First-principles data

| Formula | Space group | Theory | Result |
|---|---|---|---|
| Ca2BiScO6 | P21/c | the study of doping limits (r2SCAN, against HSE06's band edges) | n-type doping limit below the conduction band minimum 1.04 eV; p-type dopability limit above the valence band edge 1.74 eV |
| rhombohedral Sn₄GeTe₄Se | R3m | the study of doping limits (r2SCAN+rVV10, against HSE06's band edges) | n-type doping limit below the conduction band minimum 0.59 eV; p-type dopability limit above the valence band edge -0.83 eV |
| YZnPO | R-3m | the study of doping limits (r2SCAN+rVV10, against HSE06's band edges) | n-type doping limit below the conduction band minimum 0.68 eV; p-type dopability limit above the valence band edge -0.75 eV; doping limit (lesser of n-type and p-type) -0.75 eV |
| 2H-molybdenum disulfide | P6₃/mmc | the study of doping limits (r2SCAN+rVV10, against HSE06's band edges) | n-type doping limit below the conduction band minimum -1.05 eV; p-type dopability limit above the valence band edge -1.69 eV; doping limit (lesser of n-type and p-type) -1.69 eV |
| tetragonal MgBeSn₂P₄ | I4̄ | the study of doping limits (r2SCAN, against HSE06's band edges) | n-type doping limit below the conduction band minimum 0.222 eV; p-type dopability limit above the valence band edge 0.59 eV |
| tetragonal In₂SnTe | I4̄2d | the study of doping limits (r2SCAN+rVV10, against HSE06's band edges) | n-type doping limit below the conduction band minimum -0.421 eV; p-type dopability limit above the valence band edge 0.09 eV |
| orthorhombic Cu₂CdSnTe₂S₂ | Fmm2 | the study of doping limits (r2SCAN, against HSE06's band edges) | n-type doping limit below the conduction band minimum 0.07 eV; p-type dopability limit above the valence band edge -0.05 eV; doping limit (lesser of n-type and p-type) -0.05 eV |
| monoclinic HgMoO₄ (mercury(II) molybdate) | C2/c | the study of doping limits (r2SCAN, against HSE06's band edges) | n-type doping limit below the conduction band minimum 0.64 eV; p-type dopability limit above the valence band edge 0.95 eV |